First-principles data

Crystal	System	Functional	Remark	Initial-state chemical shift of the O 1s binding energy from its mean in the defect-free film [eV]	O 1s binding energy shift in the initial-state approximation, relative to the same atom without the defect [eV]
amorphous InGaZnO4	O atom (bonded to 2 In and 1 Ga; 3.58 Å from the defect) at an O vacancy (charge +2; the missing O was bonded to 2 In and 1 Zn; nearest metals In at 1.9 Å, In at 2.3 Å, Zn at 2.4 Å, Ga at 3.4 Å and Ga at 3.5 Å)	r2SCAN	not checked against measurements; a learned potential made the glass; includes a lasting rearrangement of the glass; without the cell's charged background, about 0.2 eV higher per unit of positive charge; with the core hole its sign may differ	-0.49	0.15